Computed values

Task: estimate the PBEsol result for a single Co adatom on the Mo(110) surface whose outermost layer is one-quarter Cr (remark: the program warned about an electronic state; functionals disagree on its spin; the added element's arrangement is assumed).
Answer: shortest adatom–Cr bond length at the global-minimum site 2.12 Å, adatom z coordinate at its ground-state site, with the clean surface's topmost atom at z = 0 1.49 Å, Bader charge in the ground-state adsorption site -0.40 e and unsigned Hirshfeld spin moment of the adatom in its ground-state adsorption site 0.67 μ_B